Computed values

Si3Ge (P-4m2) with Cd on 6.25% of the Ge sites (7.5×10²⁰ cm⁻³), ordered alloy, periodic array of neutral dopants, at the undoped r2SCAN lattice, no spin-orbit coupling by LAK on r²SCAN geometries (remark: not checked against measurements; its carriers are neither clearly free nor bound) → energy of the conduction valley at 0.33 of the way from Γ to Z relative to the band edge (undoped host) 0.156 eV, change on doping in the energy of the conduction valley at 0.33 of the way from Γ to Z relative to the band edge -0.026 eV